Calculated properties

Task: estimate the PBEsol result for BiCo2O6 (P-31m).
Answer: transverse acoustic velocity vT in polycrystalline form 3.245 km/s and Debye temperature ΘD from the average sound velocity 487.7 K

Task: estimate the PET-OMat-S (machine-learned potential) result for Cs2ZnSnTeSe3 (Cm).
Answer: transverse acoustic velocity vT in polycrystalline form 1.323 km/s and Debye temperature ΘD from the average sound velocity 133.0 K

Task: estimate the PET-MAD-S 1.6 (machine-learned potential) result for K2Zn2ScInCl12 (C2).
Answer: transverse acoustic velocity vT in polycrystalline form 1.892 km/s and Debye temperature ΘD from the average sound velocity 207.5 K

Q: What does PBEsol give for Ga3Mn2 (P4/m)?
A: The transverse acoustic velocity vT in polycrystalline form is 2.791 km/s and the Debye temperature ΘD from the average sound velocity is 391.8 K.

Q: What does PET-OMAD-S (machine-learned potential) give for Si8C2Sn3Ge3 (C2)?
A: The transverse acoustic velocity vT in polycrystalline form is 3.198 km/s and the Debye temperature ΘD from the average sound velocity is 393.0 K.

Task: estimate the MACE-MPA-0 (machine-learned potential) result for Fe5MnNi8Pt2 (P1).
Answer: transverse acoustic velocity vT in polycrystalline form 2.881 km/s and Debye temperature ΘD from the average sound velocity 417.9 K

Task: estimate the r2SCAN result for ordered LaZnSi0.25Ge0.75 (Imm2).
Answer: transverse acoustic velocity vT in polycrystalline form 3.046 km/s and Debye temperature ΘD from the average sound velocity 352.1 K

Task: estimate the PBEsol result for TaW3 (Immm).
Answer: transverse acoustic velocity vT in polycrystalline form 2.649 km/s and Debye temperature ΘD from the average sound velocity 349.2 K

Q: What does MACE-MPA-0 (machine-learned potential) give for GeMgO8Zn5 (Immm)?
A: The transverse acoustic velocity vT in polycrystalline form is 3.138 km/s and the Debye temperature ΘD from the average sound velocity is 475.5 K.

Q: What does PBEsol give for AuCsSe2Te (C2/c)?
A: The transverse acoustic velocity vT in polycrystalline form is 1.122 km/s and the Debye temperature ΘD from the average sound velocity is 117.7 K.

Q: What does MACE-MPA-0 (machine-learned potential) give for ordered Sc4Te1.5S2.5Se (P1)?
A: The transverse acoustic velocity vT in polycrystalline form is 2.917 km/s and the Debye temperature ΘD from the average sound velocity is 340.9 K.

Task: estimate the PET-OMAD-S+D3(BJ) (machine-learned potential) result for ordered Ti2Ru3BiSb0.5As0.5 (Cm).
Answer: transverse acoustic velocity vT in polycrystalline form 2.774 km/s and Debye temperature ΘD from the average sound velocity 366.2 K